Relaxed structures from a DFT study of Mn on Ge's site at the 30° Shockley partial in Ge (Fd-3m)

They can include metastable forms and reference structures, such as a clean host or a free molecule. Learned potentials proposed many of the starting structures, and made any amorphous part.

The defect in the perfect supercell (Ge575Mn, charge -1, net moment 4 μB), relaxed in r2SCAN:
576
Lattice="20.8635 -19.6703 0 20.8635 19.6703 0 0 0 16.0607" pbc="T T T"
Ge 23.179 -16.397 0
Ge 23.18 -13.938 0.002
Ge 18.543 -13.118 -0.001
Ge 25.498 -13.116 0.003
Ge 18.545 -10.659 0.001
Ge 25.5 -10.658 0.005
Ge 13.909 -9.838 -0.001
Ge 20.863 -9.838 0.002
Ge 27.816 -9.834 0.006
Ge 13.909 -7.379 0
Ge 20.86 -7.379 0.002
Ge 27.777 -7.376 0.028
Ge 9.274 -6.557 -0.001
Ge 16.226 -6.559 0.001
Ge 23.177 -6.56 0.004
Ge 30.082 -6.568 0.02
Ge 9.273 -4.098 -0.001
Ge 16.227 -4.1 0.002
Ge 23.181 -4.101 0.002
Ge 30.132 -4.107 0.004
Ge 11.591 -3.278 0.001
Ge 18.545 -3.281 0.002
Ge 25.499 -3.282 0.001
Ge 4.636 -0.821 -0.001
Ge 11.591 -0.819 0.002
Ge 18.546 -0.823 0.002
Ge 25.499 -0.823 0
Ge 6.954 0 0.001
Ge 13.909 0.002 0.002
Ge 20.864 -0.002 0.001
Ge 6.956 2.459 0.002
Ge 13.91 2.461 0.003
Ge 20.863 2.456 0.001
Ge 9.273 3.281 0.003
Ge 16.229 3.278 0.002
Ge 23.182 3.277 0
Ge 9.277 5.74 0.004
Ge 16.228 5.736 0.004
Ge 23.181 5.735 -0.001
Ge 11.593 6.568 0.006
Ge 18.546 6.557 0.002
Ge 11.605 9.027 0.003
Ge 18.544 9.015 0
Ge 13.938 9.814 0.049
Ge 20.862 9.834 0
Ge 16.203 13.075 0.01
Ge 19.701 -16.398 2.006
Ge 19.703 -13.939 2.007
Ge 26.661 -13.933 2.01
Ge 15.067 -13.118 2.005
Ge 22.02 -13.118 2.009
Ge 15.068 -10.659 2.006
Ge 22.021 -10.659 2.01
Ge 28.982 -10.651 2.012
Ge 10.432 -9.837 2.005
Ge 17.385 -9.838 2.008
Ge 24.338 -9.838 2.013
Ge 10.434 -7.378 2.005
Ge 17.384 -7.379 2.009
Ge 24.32 -7.379 2.022
Ge 31.299 -7.37 2.007
Ge 12.75 -6.558 2.006
Ge 19.702 -6.56 2.01
Ge 26.63 -6.558 2.028
Ge 33.638 -6.594 1.992
Ge 5.795 -4.099 2.005
Ge 12.75 -4.099 2.008
Ge 19.703 -4.102 2.01
Ge 26.655 -4.1 2.012
Ge 33.606 -4.128 1.977
Ge 8.113 -3.279 2.007
Ge 15.067 -3.279 2.009
Ge 22.021 -3.281 2.01
Ge 28.974 -3.281 2.005
Ge 35.922 -3.296 1.99
Ge 1.156 -0.825 2.004
Ge 8.114 -0.82 2.008
Ge 15.068 -0.82 2.01
Ge 22.022 -0.823 2.009
Ge 28.973 -0.823 2.007
Ge 35.926 -0.836 1.998
Ge 3.474 -0.002 2.006
Ge 10.431 0.001 2.009
Ge 17.387 -0.002 2.009
Ge 24.34 -0.003 2.007
Ge 31.291 -0.002 2.001
Ge 38.243 -0.011 2.001
Ge 38.247 2.449 2.003
Ge 3.477 2.456 2.008
Ge 10.433 2.459 2.011
Ge 17.387 2.456 2.01
Ge 24.34 2.456 2.007
Ge 31.292 2.456 2.003
Ge 5.795 3.278 2.009
Ge 12.75 3.28 2.012
Ge 19.705 3.276 2.009
Ge 26.658 3.276 2.005
Ge 33.612 3.271 2.002
Ge 12.752 5.738 2.013
Ge 19.705 5.735 2.009
Ge 26.659 5.735 2.005
Ge 33.613 5.731 2.004
Ge 15.08 6.531 2.028
Ge 8.115 6.56 2.011
Ge 22.023 6.555 2.007
Ge 28.976 6.555 2.004
Ge 15.083 8.977 2.034
Ge 22.023 9.014 2.006
Ge 28.978 9.014 2.005
Ge 10.437 9.84 2.01
Ge 17.39 9.829 2.015
Ge 24.341 9.834 2.006
Ge 17.399 12.288 2.002
Ge 24.343 12.293 2.005
Ge 19.713 13.106 2.01
Ge 26.66 13.113 2.005
Ge 19.697 15.565 1.998
Ge 22.016 16.387 2.003
Ge 20.862 -17.217 4.013
Ge 23.18 -16.395 4.015
Ge 16.226 -13.94 4.013
Ge 23.182 -13.936 4.016
Ge 18.543 -13.118 4.015
Ge 25.5 -13.114 4.018
Ge 11.591 -10.658 4.013
Ge 18.544 -10.659 4.016
Ge 25.502 -10.655 4.019
Ge 13.908 -9.838 4.014
Ge 20.861 -9.839 4.018
Ge 27.82 -9.835 4.02
Ge 13.908 -7.379 4.015
Ge 20.854 -7.38 4.023
Ge 27.817 -7.376 4.021
Ge 9.276 -6.557 4.012
Ge 16.224 -6.558 4.016
Ge 23.168 -6.559 4.027
Ge 30.14 -6.562 4.019
Ge 9.273 -4.099 4.014
Ge 16.226 -4.1 4.017
Ge 23.178 -4.1 4.019
Ge 30.135 -4.103 4.012
Ge 37.084 -4.108 4.002
Ge 4.635 -3.279 4.013
Ge 11.591 -3.278 4.016
Ge 18.544 -3.282 4.016
Ge 25.497 -3.28 4.018
Ge 32.458 -3.293 3.99
Ge 4.636 -0.821 4.014
Ge 11.591 -0.82 4.017
Ge 18.545 -0.823 4.017
Ge 25.497 -0.821 4.016
Ge 32.451 -0.832 4.003
Ge 39.405 -0.828 4.009
Ge 6.954 0 4.016
Ge 13.909 0 4.018
Ge 20.862 -0.003 4.016
Ge 27.816 -0.002 4.014
Ge 34.769 -0.01 4.006
Ge 34.77 2.449 4.01
Ge 6.956 2.459 4.017
Ge 13.91 2.458 4.02
Ge 20.863 2.455 4.016
Ge 27.816 2.456 4.013
Ge 9.274 3.281 4.018
Ge 16.233 3.265 4.026
Ge 23.181 3.277 4.014
Ge 30.134 3.278 4.011
Ge 37.088 3.271 4.011
Ge 9.276 5.74 4.019
Ge 16.235 5.718 4.031
Ge 23.182 5.735 4.014
Ge 30.135 5.736 4.012
Ge 11.594 6.56 4.021
Ge 18.549 6.552 4.02
Ge 25.5 6.556 4.012
Ge 32.454 6.553 4.011
Ge 11.593 9.019 4.02
Ge 18.551 9.011 4.018
Ge 25.502 9.014 4.012
Ge 13.916 9.831 4.024
Ge 20.868 9.832 4.017
Ge 27.819 9.836 4.011
Ge 13.902 12.291 4.019
Ge 20.874 12.291 4.015
Ge 27.823 12.294 4.011
Ge 16.226 13.103 4.005
Ge 23.189 13.111 4.015
Ge 23.18 15.57 4.011
Ge 18.539 16.383 4.008
Ge 20.859 19.665 4.012
Ge 19.702 -16.396 6.021
Ge 19.704 -13.937 6.022
Ge 26.662 -13.932 6.026
Ge 15.067 -13.118 6.02
Ge 22.022 -13.116 6.024
Ge 15.067 -10.659 6.022
Ge 22.023 -10.657 6.025
Ge 28.982 -10.65 6.029
Ge 10.432 -9.836 6.02
Ge 17.384 -9.838 6.023
Ge 24.342 -9.836 6.027
Ge 10.433 -7.378 6.022
Ge 17.38 -7.379 6.025
Ge 24.341 -7.378 6.028
Ge 31.296 -7.372 6.034
Ge 12.749 -6.558 6.023
Ge 19.695 -6.559 6.027
Ge 26.662 -6.559 6.03
Ge 33.618 -6.562 6.022
Ge 5.797 -4.098 6.02
Ge 12.749 -4.099 6.024
Ge 19.701 -4.101 6.025
Ge 26.659 -4.1 6.024
Ge 33.609 -4.104 6.009
Ge 8.114 -3.278 6.022
Ge 15.067 -3.279 6.025
Ge 22.018 -3.28 6.024
Ge 28.979 -3.283 6.021
Ge 35.929 -3.288 6.014
Ge 1.158 -0.823 6.02
Ge 8.115 -0.819 6.023
Ge 15.068 -0.821 6.026
Ge 22.02 -0.822 6.024
Ge 28.976 -0.824 6.02
Ge 35.928 -0.829 6.015
Ge 3.476 -0.001 6.022
Ge 10.432 0.002 6.025
Ge 17.388 -0.008 6.028
Ge 24.338 0 6.022
Ge 31.295 -0.006 6.012
Ge 38.246 -0.007 6.018
Ge 17.391 2.447 6.03
Ge 3.478 2.458 6.023
Ge 10.433 2.461 6.026
Ge 24.339 2.458 6.022
Ge 31.293 2.454 6.016
Ge 38.248 2.452 6.019
Ge 5.796 3.28 6.024
Ge 12.752 3.281 6.028
Ge 19.706 3.274 6.025
Ge 26.657 3.279 6.02
Ge 33.612 3.273 6.017
Ge 12.752 5.74 6.03
Ge 19.709 5.731 6.025
Ge 26.658 5.737 6.02
Ge 33.612 5.732 6.019
Ge 8.117 6.561 6.028
Ge 15.072 6.555 6.03
Ge 22.026 6.553 6.023
Ge 28.975 6.561 6.017
Ge 15.069 9.014 6.033
Ge 22.028 9.012 6.022
Ge 28.977 9.018 6.019
Ge 10.438 9.838 6.031
Ge 17.389 9.833 6.024
Ge 24.345 9.834 6.021
Ge 17.388 12.293 6.015
Ge 24.355 12.292 6.017
Ge 19.708 13.109 6.018
Ge 26.668 13.114 6.019
Ge 19.703 15.568 6.016
Ge 22.021 16.389 6.019
Ge 20.864 -17.215 8.029
Ge 23.181 -16.393 8.03
Ge 16.227 -13.938 8.028
Ge 23.184 -13.934 8.032
Ge 18.544 -13.117 8.03
Ge 25.502 -13.112 8.034
Ge 11.591 -10.657 8.028
Ge 18.545 -10.658 8.031
Ge 25.505 -10.653 8.035
Ge 13.908 -9.837 8.029
Ge 20.863 -9.838 8.032
Ge 27.823 -9.832 8.039
Ge 13.907 -7.379 8.031
Ge 20.859 -7.379 8.031
Ge 27.824 -7.373 8.04
Ge 9.275 -6.557 8.03
Ge 16.223 -6.559 8.033
Ge 23.175 -6.559 8.031
Ge 9.273 -4.098 8.03
Ge 16.226 -4.1 8.033
Ge 23.179 -4.1 8.03
Ge 30.137 -4.1 8.031
Ge 37.088 -4.103 8.025
Ge 4.637 -3.278 8.028
Ge 11.591 -3.277 8.031
Ge 18.544 -3.283 8.034
Ge 25.496 -3.28 8.029
Ge 32.457 -3.283 8.021
Ge 4.638 -0.819 8.029
Ge 11.591 -0.819 8.033
Ge 18.546 -0.825 8.035
Ge 25.497 -0.821 8.028
Ge 32.451 -0.823 8.021
Ge 39.407 -0.825 8.026
Ge 6.955 0.002 8.031
Ge 13.909 0.002 8.034
Ge 20.863 -0.003 8.033
Ge 27.815 -0.001 8.026
Ge 34.771 -0.006 8.024
Ge 6.957 2.461 8.032
Ge 13.909 2.462 8.036
Ge 20.864 2.455 8.033
Ge 27.816 2.458 8.026
Ge 34.771 2.453 8.025
Ge 9.275 3.283 8.034
Ge 16.23 3.275 8.034
Ge 23.182 3.276 8.031
Ge 30.131 3.286 8.018
Ge 37.089 3.274 8.027
Ge 9.277 5.743 8.037
Ge 16.231 5.732 8.035
Ge 23.183 5.735 8.031
Ge 30.133 5.741 8.023
Ge 11.595 6.565 8.038
Ge 18.549 6.554 8.031
Ge 25.501 6.556 8.029
Ge 32.453 6.555 8.027
Ge 11.595 9.024 8.044
Ge 18.55 9.012 8.03
Ge 25.502 9.014 8.029
Ge 13.916 9.84 8.042
Ge 20.868 9.833 8.027
Ge 27.82 9.835 8.029
Ge 13.908 12.3 8.027
Ge 20.885 12.292 8.016
Ge 27.822 12.294 8.03
Ge 16.232 13.107 8.024
Ge 23.197 13.112 8.021
Ge 23.184 15.571 8.026
Ge 18.543 16.386 8.025
Ge 20.861 19.667 8.027
Ge 30.148 -6.559 8.053
Ge 19.703 -16.395 10.036
Ge 19.705 -13.937 10.037
Ge 26.664 -13.929 10.042
Ge 15.067 -13.116 10.036
Ge 22.023 -13.115 10.039
Ge 15.068 -10.658 10.037
Ge 22.025 -10.657 10.04
Ge 28.987 -10.646 10.048
Ge 10.432 -9.837 10.036
Ge 17.386 -9.838 10.038
Ge 24.343 -9.835 10.042
Ge 10.433 -7.378 10.038
Ge 17.385 -7.379 10.039
Ge 24.333 -7.377 10.038
Ge 12.749 -6.558 10.039
Ge 19.702 -6.56 10.04
Ge 26.648 -6.557 10.039
Ge 5.796 -4.098 10.037
Ge 12.749 -4.099 10.039
Ge 19.704 -4.102 10.04
Ge 26.655 -4.098 10.035
Ge 33.606 -4.105 10.031
Ge 8.114 -3.277 10.038
Ge 15.067 -3.278 10.04
Ge 22.022 -3.281 10.04
Ge 28.973 -3.279 10.037
Ge 35.927 -3.288 10.035
Ge 1.16 -0.821 10.035
Ge 8.115 -0.818 10.039
Ge 15.068 -0.82 10.041
Ge 22.023 -0.823 10.04
Ge 28.973 -0.82 10.032
Ge 35.929 -0.828 10.031
Ge 3.478 0.001 10.037
Ge 10.432 0.004 10.04
Ge 17.387 -0.002 10.041
Ge 24.341 -0.003 10.038
Ge 31.284 0.019 10.015
Ge 38.246 -0.006 10.034
Ge 3.48 2.459 10.038
Ge 10.434 2.463 10.042
Ge 17.387 2.457 10.042
Ge 24.341 2.456 10.038
Ge 31.288 2.471 10.024
Ge 38.249 2.453 10.034
Ge 5.797 3.282 10.04
Ge 12.751 3.287 10.044
Ge 19.705 3.277 10.04
Ge 26.659 3.277 10.036
Ge 33.612 3.275 10.032
Ge 12.752 5.748 10.049
Ge 19.705 5.736 10.04
Ge 26.659 5.735 10.036
Ge 33.613 5.734 10.034
Ge 8.119 6.565 10.045
Ge 15.075 6.557 10.041
Ge 22.023 6.556 10.038
Ge 28.977 6.556 10.035
Ge 22.024 9.014 10.038
Ge 28.978 9.014 10.036
Ge 17.392 9.834 10.035
Ge 24.342 9.835 10.036
Ge 17.429 12.292 10.012
Ge 24.344 12.293 10.036
Ge 19.734 13.111 10.019
Ge 26.661 13.114 10.036
Ge 19.707 15.569 10.033
Ge 22.023 16.391 10.034
Ge 31.305 -9.821 10.055
Ge 31.314 -7.361 10.068
Ge 33.65 -6.568 10.052
Ge 15.072 9.015 10.051
Ge 20.864 -17.214 12.044
Ge 23.182 -16.392 12.046
Ge 16.227 -13.937 12.043
Ge 23.184 -13.934 12.047
Ge 18.545 -13.116 12.045
Ge 25.502 -13.111 12.049
Ge 11.591 -10.658 12.044
Ge 18.546 -10.658 12.046
Ge 13.909 -9.838 12.045
Ge 20.864 -9.838 12.047
Ge 13.909 -7.379 12.046
Ge 20.861 -7.379 12.048
Ge 27.811 -7.368 12.043
Ge 9.273 -6.557 12.045
Ge 16.226 -6.559 12.047
Ge 23.178 -6.559 12.048
Ge 9.273 -4.098 12.046
Ge 16.227 -4.1 12.047
Ge 23.181 -4.1 12.047
Ge 30.135 -4.1 12.037
Ge 37.09 -4.114 12.04
Ge 4.636 -3.278 12.044
Ge 11.591 -3.277 12.047
Ge 18.545 -3.281 12.047
Ge 25.5 -3.282 12.047
Ge 32.441 -3.236 12.019
Ge 4.637 -0.819 12.045
Ge 11.591 -0.818 12.048
Ge 18.546 -0.823 12.048
Ge 25.5 -0.823 12.045
Ge 32.438 -0.791 12.017
Ge 39.409 -0.825 12.041
Ge -0.001 -0.002 12.043
Ge 6.955 0.003 12.046
Ge 13.909 0.002 12.049
Ge 20.864 -0.002 12.047
Ge 27.818 -0.003 12.043
Ge 34.768 -0.005 12.038
Ge 6.958 2.463 12.048
Ge 20.864 2.456 12.047
Ge 27.817 2.456 12.043
Ge 34.772 2.454 12.04
Ge 9.276 3.288 12.05
Ge 16.229 3.279 12.049
Ge 23.182 3.277 12.045
Ge 30.134 3.277 12.04
Ge 37.089 3.275 12.042
Ge 23.182 5.735 12.046
Ge 30.135 5.735 12.043
Ge 18.546 6.558 12.047
Ge 25.5 6.556 12.044
Ge 32.454 6.553 12.043
Ge 18.545 9.017 12.048
Ge 25.5 9.014 12.044
Ge 20.864 9.834 12.044
Ge 27.818 9.835 12.044
Ge 13.929 9.88 12.049
Ge 20.867 12.293 12.043
Ge 27.82 12.293 12.044
Ge 16.265 13.095 12.001
Ge 23.184 13.112 12.043
Ge 23.181 15.571 12.043
Ge 18.54 16.387 12.039
Ge 25.506 -10.652 12.051
Ge 27.825 -9.828 12.055
Ge 30.13 -6.562 12.079
Ge 13.91 2.462 12.05
Ge 9.281 5.749 12.053
Ge 16.228 5.738 12.052
Ge 11.598 6.585 12.058
Ge 11.607 9.051 12.069
Ge 13.954 12.345 12.068
Ge 33.562 -4.115 13.986
Ge 35.891 -3.306 14.035
Ge 35.927 -0.839 14.042
Ge 31.293 -0.003 14.045
Ge 38.244 -0.008 14.047
Ge 31.292 2.455 14.049
Ge 38.248 2.452 14.049
Ge 33.611 3.272 14.048
Ge 33.613 5.732 14.05
Ge 17.378 12.298 14.049
Ge 19.699 15.566 14.048
Ge 22.017 16.387 14.05
Ge 19.702 -16.396 14.051
Ge 19.704 -13.937 14.053
Ge 26.661 -13.932 14.056
Ge 15.067 -13.118 14.051
Ge 22.022 -13.116 14.054
Ge 15.068 -10.659 14.052
Ge 22.024 -10.657 14.055
Ge 28.99 -10.646 14.063
Ge 10.432 -9.837 14.051
Ge 17.385 -9.838 14.053
Ge 24.341 -9.836 14.057
Ge 31.299 -9.783 14.071
Ge 10.433 -7.378 14.052
Ge 17.385 -7.379 14.054
Ge 24.337 -7.377 14.056
Ge 31.285 -7.314 14.107
Ge 12.75 -6.558 14.053
Ge 19.702 -6.56 14.055
Ge 26.655 -6.56 14.058
Mn 33.615 -6.567 14.055
Ge 5.796 -4.098 14.052
Ge 12.75 -4.099 14.054
Ge 19.704 -4.101 14.055
Ge 26.66 -4.101 14.054
Ge 8.113 -3.278 14.053
Ge 15.068 -3.279 14.055
Ge 22.022 -3.282 14.055
Ge 28.98 -3.285 14.051
Ge 1.157 -0.824 14.05
Ge 8.114 -0.819 14.054
Ge 15.068 -0.82 14.056
Ge 22.023 -0.823 14.054
Ge 28.975 -0.826 14.05
Ge 3.475 -0.002 14.052
Ge 10.432 0.003 14.055
Ge 17.387 -0.002 14.055
Ge 24.341 -0.003 14.053
Ge 3.477 2.457 14.053
Ge 10.434 2.462 14.056
Ge 17.387 2.456 14.056
Ge 24.34 2.456 14.053
Ge 5.796 3.279 14.055
Ge 12.751 3.285 14.057
Ge 19.705 3.278 14.055
Ge 26.658 3.277 14.051
Ge 12.753 5.745 14.06
Ge 19.704 5.736 14.055
Ge 26.658 5.735 14.051
Ge 8.116 6.564 14.06
Ge 15.071 6.566 14.057
Ge 22.022 6.556 14.053
Ge 28.976 6.556 14.05
Ge 15.061 9.025 14.063
Ge 22.023 9.015 14.053
Ge 28.977 9.014 14.051
Ge 17.383 9.838 14.055
Ge 24.341 9.834 14.052
Ge 24.344 12.293 14.051
Ge 19.699 13.106 14.051
Ge 26.66 13.113 14.051
Ge 37.067 -4.13 16.04
Ge 32.456 -3.294 16.022
Ge 34.766 -0.016 16.05
Ge 13.892 12.246 16.036
Ge 20.86 -17.219 16.059
Ge 16.226 -13.94 16.059
Ge 11.591 -10.658 16.059
Ge 4.634 -3.279 16.059
Ge 32.445 -0.831 16.055
Ge 39.401 -0.834 16.054
Ge 27.818 -0.004 16.058
Ge 34.77 2.446 16.054
Ge 27.817 2.455 16.058
Ge 30.134 3.277 16.056
Ge 37.087 3.27 16.057
Ge 30.135 5.735 16.058
Ge 25.499 6.556 16.059
Ge 32.454 6.553 16.058
Ge 25.5 9.014 16.059
Ge 27.818 9.834 16.059
Ge 20.866 12.293 16.057
Ge 27.82 12.293 16.059
Ge 23.183 13.111 16.058
Ge 23.18 15.57 16.057
Ge 18.523 16.374 16.05
Ge 20.856 19.662 16.057
